Simulation summary

a dielectric-dependent hybrid + spin-orbit coupling gives the β-(Al₀.₇₅In₀.₂₅)₂O₃–β-(Al₀.₇₅Ga₀.₂₅)₂O₃ heterointerface, pseudomorphic on β-Al₀.₅Ga₁.₅O₃(−201) a conduction band offset ΔEc (positive if lower in β-(Al0.75In0.25)2O3) of 0.281 eV, a calculated energy gap of β-(Al0.75In0.25)2O3 of 6.10 eV and a calculated energy gap of β-(Al0.75Ga0.25)2O3 of 6.79 eV. HSE06 + spin-orbit coupling gives In0.25Ga0.75As0.1875Sb0.8125/AlAs0.5Sb0.5 on In0.625Al0.375As(001) a conduction band offset ΔEc (positive if lower in In₀.₂₅Ga₀.₇₅As₀.₁₈₇₅Sb₀.₈₁₂₅) of 0.309 eV, a valence band offset ΔEv (positive if lower in AlAs₀.₅Sb₀.₅) of 0.836 eV, a calculated energy gap of In₀.₂₅Ga₀.₇₅As₀.₁₈₇₅Sb₀.₈₁₂₅ of 0.405 eV and a calculated energy gap of AlAs₀.₅Sb₀.₅ of 1.55 eV. HSE06 + spin-orbit coupling gives the In₀.₅Al₀.₁₈₇₅Ga₀.₃₁₂₅As–InAlP (75% In) heterointerface, pseudomorphic on InP(001) a conduction band offset ΔEc (positive if lower in In₀.₅Al₀.₁₈₇₅Ga₀.₃₁₂₅As) of 0.440 eV, a valence band offset ΔEv (positive if lower in In₀.₇₅Al₀.₂₅P) of 0.388 eV, a calculated energy gap of In₀.₅Al₀.₁₈₇₅Ga₀.₃₁₂₅As of 0.931 eV and a calculated energy gap of In₀.₇₅Al₀.₂₅P of 1.76 eV. HSE06 + spin-orbit coupling predicts that the In₀.₁₈₇₅Ga₀.₈₁₂₅As₀.₆₈₇₅Sb₀.₃₁₂₅–In₀.₁₂₅Al₀.₇₅Ga₀.₁₂₅As₀.₆₂₅Sb₀.₃₇₅ heterointerface, pseudomorphic on InP(001) has a conduction band offset ΔEc (positive if lower in In₀.₁₈₇₅Ga₀.₈₁₂₅As₀.₆₈₇₅Sb₀.₃₁₂₅) of 0.672 eV, a valence band offset ΔEv (positive if lower in In₀.₁₂₅Al₀.₇₅Ga₀.₁₂₅As₀.₆₂₅Sb₀.₃₇₅) of 0.286 eV, a calculated energy gap of In₀.₁₈₇₅Ga₀.₈₁₂₅As₀.₆₈₇₅Sb₀.₃₁₂₅ of 0.569 eV and a calculated energy gap of In₀.₁₂₅Al₀.₇₅Ga₀.₁₂₅As₀.₆₂₅Sb₀.₃₇₅ of 1.53 eV. HSE06 + spin-orbit coupling gives the ZnTe–MgSe heterointerface, pseudomorphic on Zn₀.₈₆Cd₀.₁₄Te(001) a conduction band offset ΔEc (positive if lower in ZnTe) of -0.196 eV, a valence band offset ΔEv (positive if lower in MgSe) of 1.60 eV, a calculated energy gap of ZnTe of 1.91 eV and a calculated energy gap of MgSe of 3.32 eV. HSE06 + spin-orbit coupling gives the In₀.₅₆₂₅Ga₀.₄₃₇₅As₀.₈₇₅P₀.₁₂₅–InAlAs (6.25% In) heterointerface, pseudomorphic on InP(001) a conduction band offset ΔEc (positive if lower in In₀.₅₆₂₅Ga₀.₄₃₇₅As₀.₈₇₅P₀.₁₂₅) of 0.638 eV, a valence band offset ΔEv (positive if lower in In₀.₀₆₂₅Al₀.₉₃₇₅As) of 0.315 eV, a calculated energy gap of In₀.₅₆₂₅Ga₀.₄₃₇₅As₀.₈₇₅P₀.₁₂₅ of 0.707 eV and a calculated energy gap of In₀.₀₆₂₅Al₀.₉₃₇₅As of 1.66 eV. HSE06 + spin-orbit coupling predicts that the GaSb–AlSb heterointerface, pseudomorphic on In₀.₂₅Al₀.₇₅Sb(110) has a conduction band offset ΔEc (positive if lower in GaSb) of 0.809 eV, a valence band offset ΔEv (positive if lower in AlSb) of 0.493 eV, a calculated energy gap of GaSb of 0.173 eV and a calculated energy gap of AlSb of 1.48 eV. In the lab, the interface of GaSb with AlSb shows a conduction band offset of 0.487 eV (AlSb's edge is the higher, 300 K) and a valence band offset of 0.4 eV (GaSb's edge is the higher, superlattice). HSE06 + spin-orbit coupling predicts that the ZnCdSe (50% Zn)–ZnSeTe (50% Te) heterointerface, pseudomorphic on InP(001) has a conduction band offset ΔEc (positive if lower in Zn₀.₅Cd₀.₅Se) of 0.730 eV, a valence band offset ΔEv (positive if lower in ZnSe₀.₅Te₀.₅) of -0.543 eV, a calculated energy gap of Zn₀.₅Cd₀.₅Se of 1.75 eV and a calculated energy gap of ZnSe₀.₅Te₀.₅ of 1.94 eV. HSE06 + spin-orbit coupling gives the InGaSb (25% In)–AlAsSb (87.5% Sb) heterointerface, pseudomorphic on GaSb(001) a conduction band offset ΔEc (positive if lower in In₀.₂₅Ga₀.₇₅Sb) of 0.533 eV, a valence band offset ΔEv (positive if lower in AlAs₀.₁₂₅Sb₀.₈₇₅) of 0.575 eV, a calculated energy gap of In₀.₂₅Ga₀.₇₅Sb of 0.400 eV and a calculated energy gap of AlAs₀.₁₂₅Sb₀.₈₇₅ of 1.51 eV. HSE06 + spin-orbit coupling predicts that the InGaAs (43.75% In)–InAlAs (31.25% In) heterointerface, pseudomorphic on In₀.₃₇₅Al₀.₆₂₅As(001) has a conduction band offset ΔEc (positive if lower in In₀.₄₃₇₅Ga₀.₅₆₂₅As) of 0.768 eV, a valence band offset ΔEv (positive if lower in In₀.₃₁₂₅Al₀.₆₈₇₅As) of 0.347 eV, a calculated energy gap of In₀.₄₃₇₅Ga₀.₅₆₂₅As of 0.719 eV and a calculated energy gap of In₀.₃₁₂₅Al₀.₆₈₇₅As of 1.83 eV. HSE06 + spin-orbit coupling predicts that MgSe/InP on InP(110) (remark: this method failed a lab check: barrier for electrons) has a conduction band offset ΔEc (positive if lower in MgSe) of -0.768 eV. HSE06 + spin-orbit coupling gives the CdTe–Zn₀.₁₂₅Cd₀.₈₇₅Se₀.₃₇₅Te₀.₆₂₅ heterointerface, pseudomorphic on CdTe(001) a conduction band offset ΔEc (positive if lower in CdTe) of -0.275 eV, a valence band offset ΔEv (positive if lower in Zn₀.₁₂₅Cd₀.₈₇₅Se₀.₃₇₅Te₀.₆₂₅) of 0.0691 eV, a calculated energy gap of CdTe of 1.27 eV and a calculated energy gap of Zn₀.₁₂₅Cd₀.₈₇₅Se₀.₃₇₅Te₀.₆₂₅ of 1.06 eV. HSE06 + spin-orbit coupling gives the In₀.₁₈₇₅Ga₀.₈₁₂₅As₀.₂₅Sb₀.₇₅–AlAsSb (50% Sb) heterointerface, pseudomorphic on In₀.₅Ga₀.₅As(001) a conduction band offset ΔEc (positive if lower in In₀.₁₈₇₅Ga₀.₈₁₂₅As₀.₂₅Sb₀.₇₅) of 0.303 eV, a valence band offset ΔEv (positive if lower in AlAs₀.₅Sb₀.₅) of 0.790 eV, a calculated energy gap of In₀.₁₈₇₅Ga₀.₈₁₂₅As₀.₂₅Sb₀.₇₅ of 0.460 eV and a calculated energy gap of AlAs₀.₅Sb₀.₅ of 1.55 eV. HSE06 + spin-orbit coupling predicts that the InAlAs (50% In)–AlAsSb (37.5% Sb) heterointerface, pseudomorphic on InP(001) has a conduction band offset ΔEc (positive if lower in In₀.₅Al₀.₅As) of 0.306 eV, a valence band offset ΔEv (positive if lower in AlAs₀.₆₂₅Sb₀.₃₇₅) of -0.212 eV, a calculated energy gap of In₀.₅Al₀.₅As of 1.43 eV and a calculated energy gap of AlAs₀.₆₂₅Sb₀.₃₇₅ of 1.52 eV. HSE06 + spin-orbit coupling gives the SiGe (28.125% Ge)–Si heterointerface, pseudomorphic on Si₀.₇₁₈₇₅Ge₀.₂₈₁₂₅(001) a conduction band offset ΔEc (positive if lower in Si₀.₇₁₈₇₅Ge₀.₂₈₁₂₅) of -0.228 eV, a valence band offset ΔEv (positive if lower in Si) of 0.157 eV, a calculated energy gap of Si₀.₇₁₈₇₅Ge₀.₂₈₁₂₅ of 1.01 eV and a calculated energy gap of Si of 0.940 eV. HSE06 + spin-orbit coupling gives the Cd₀.₂₅Mg₀.₇₅S₀.₈₁₂₅Se₀.₁₈₇₅–InAlP (18.75% In) heterointerface, pseudomorphic on GaAs₀.₈₁₂₅P₀.₁₈₇₅(110) (remark: this method failed a lab check: barrier for electrons) a conduction band offset ΔEc (positive if lower in Cd₀.₂₅Mg₀.₇₅S₀.₈₁₂₅Se₀.₁₈₇₅) of -0.0666 eV.